Computed values

compound; symmetry; case; method; remark; result
gallium arsenide; -; point defect Va_Ga, charge -2, spin 1/2, about C3v symmetry, nucleus: Ga with 4 As at 2.45 to 2.48 Å, 2.45 Å from the atom with the most spin, mean of 3 alike; PBEsol on HSE06 geometries; "sensitive to the k-mesh; the isotropic part lacks core polarization"; "Fermi contact term for ⁶⁹Ga -10.9 MHz; Ga-69 dipolar hyperfine constant A_dip (A∥ = A_iso + 2A_dip) 3.53 MHz"
tetragonal (P42/nmc) ZrO2 with Ge on 12.5% of the cation sites, the dopants occupying adjacent cation planes in turn, normal to the c axis of the polar phase; -; supercell of Zr28Ge4O64, σ_ij = 0 for all components; HSE06; "not checked against measurements; the tetragonal cell is distorted, and is tetragonal only on average"; "shortest pseudocubic lattice parameter 5.036 Å; middle pseudocubic lattice parameter 5.051 Å; largest of the three pseudocubic cell lengths 5.228 Å"
Ca–Zr pair (neutral atoms, isolated); -; lowest electronic state found, head-on collision, vs. center-of-mass energy; scalar-relativistic ωB97M-V; not checked against measurements; "internuclear separation at closest approach for E = 1000 eV 0.564 Å; internuclear separation at closest approach for E = 3000 eV 0.3863 Å"
hydroxylated monoclinic ZrO2(-111), with 4.5 bridging OH per nm²; -; "reaction O-H* + Hf(NMe2)4 → O-Hf(NMe2)3* + HNMe2 (Hf(NMe2)4 = tetrakis(dimethylamido)hafnium) at a full inhibitor layer of butanethiol (bound by BuSH + OH* → C4H9S* + H2O; 3.0 per nm²), less one molecule per cell,, 1.33 nm² cell, gas at 10 Pa"; transition-state theory on optB88-vdW//r2SCAN+rVV10; "not checked against measurements; an unconfirmed saddle; the separated products may be too high; with estimated vibrations"; "common logarithm of the net per-site reaction rate in s⁻¹ at 150 °C, competition from other reactions ignored 0.5; common logarithm of the net per-site reaction rate in s⁻¹ at 250 °C, competition from other reactions ignored -1.2; common logarithm of the net per-site reaction rate in s⁻¹ at 350 °C, competition from other reactions ignored -2.3"
gaseous Bi(iPr)3; -; -; PBE0-D3(BJ); -; "R(Bi-C), central atom-ligand 2.286 Å; intrinsic atomic orbital (IAO) charge of the central Bi atom 0.60 e; Bader charge of the central Bi atom 0.85 e"
amorphous In-Ga-Zn oxide (In:Ga:Zn = 3:1:1); -; "Zn atom (neighbours O at 1.93, 1.94, 1.99 and 2.06 Å; nearest metal In at 2.96 Å; 2.71 Å from the defect) at interstitial H (charge +1; as a hydroxyl; nearest metals Ga at 2.4 Å, Zn at 2.7 Å, Zn at 2.8 Å, Zn at 2.9 Å and Ga at 3.0 Å)"; HSE06 on r2SCAN geometries; "such values missed their lab check; a learned potential made the glass"; "⁶⁷Zn quadrupole coupling constant (C_Q) -17.1 MHz; electric-field-gradient (EFG) asymmetry η 0.66"
elementary step SiH2OC(CH3)(CHC(CH3)(O))(ads) → acac(ads) + SiH2(ads) on the Ir(111) surface; -; acac: acetylacetonate; harmonic transition-state theory on RPBE//rev-vdW-DF2; "a pose with a barely broken bond is lower; only an estimate, as no saddle converged; further bonds break past the saddle"; "log10 of the rate constant of the forward reaction in s⁻¹ at 200 °C 13.0; log10 of the rate constant of the forward reaction in s⁻¹ at 300 °C 13.1; log10 of the rate constant of the forward reaction in s⁻¹ at 400 °C 13.1"
Si-terminated Mo3Si(110) with one Si atom in the surface plane replaced by Cu; -; -; rev-vdW-DF2; -; "z(Cu) − z(top atoms of clean surface) 0.12 Å; off-site displacement of Cu 0.13 Å; shortest Cu–Mo distance 2.55 Å; net Bader charge of Cu -0.32 e; maximal displacement magnitude among host atoms 0.12 Å"
gaseous InCl2(dmae); -; name: dichloro(2-dimethylaminoethoxo)indium; ωB97M-V//ωB97X-D3(BJ); -; cation relaxation energy (E_rearranged − E_neutral geometry) -0.85 eV
Al2SiO5 with an amorphous structure; -; one N2 molecule; PBE0-D3(BJ) on r2SCAN+rVV10 geometries; "not checked against measurements; a learned potential made the glass; in some cells a lower path may be missing, or the top is approximate, as no saddle converged"; median permeation barrier over 5 cells (highest point on the lowest-barrier path through the glass, relative to the free gas) 2.89 eV
cubic AlPd; P2_13; random substitution of aluminum by palladium, 6.2 defects per 100 lattice sites, i.e. 12% of the Al sublattice; GGA-PBEsol; -; "typical Al–Al nearest-neighbor distance 2.96 Å; typical shortest Al–Pd distance for each Al atom 2.52 Å; typical Pd–Pd nearest-neighbor distance 2.73 Å"
As dangling bond (backed by two Ga) with added H near the interface of Al2O3 on As-terminated GaAs(001); -; d = 0.7 Å into GaAs, interface 1: upper As-term. GaAs(001)/Al2O3; HSE06; "one site in one model; a lower structure may be missing; not checked against measurements"; "binding energy (positive if bound) relative to interstitial H 7.3 Å into the GaAs (Fermi level at the VBM of GaAs) 0.26 eV; binding energy (positive if bound) relative to interstitial H 7.3 Å into the GaAs (Fermi level at mid-gap of GaAs) 1.51 eV; binding energy (positive if bound) relative to interstitial H 7.3 Å into the GaAs (Fermi level at the CBM of GaAs) 1.16 eV"
gaseous 1-C4H8; -; name: 1-butene; ωB97X-D3(BJ); -; "algebraically smallest Hirshfeld charge of an individual CH2 moiety -0.02 e; max. signed Hirshfeld charge on one CH2 group 0.02 e; q_Hirshfeld(CH group) -0.02 e; q_Hirshfeld(CH3 group) 0.02 e"
N on O's site in amorphous In-Ga oxide (In:Ga = 3:1); -; at an O site originally bonded to Ga at 1.93 Å, Ga at 1.93 Å, In at 2.13 Å; DD-PBE0; "a learned potential made the glass; not checked against measurements, and a related check on crystals missed; one site in one model"; "(+/−) charge transition level below the CBM 0.68 eV; (+/−) charge transition level above the VBM 2.32 eV"
germanium; -; point defect Bi_Ge, charge state +1; r²SCAN; -; "shortest Bi–Ge distance around Bi (×4) 2.70 Å; Bi–Ge stretching force constant for the 4 nearest Ge neighbors 6.3 eV/Å²"
Ta diffusion along the Σ5 (310)[001] symmetric tilt grain boundary in fcc Cu; -; -; RPBE; the same calculation in r2SCAN missed its lab check; segregation energy from the Cu lattice interior, most stable bulk site as reference (negative = stable segregation) -0.82 eV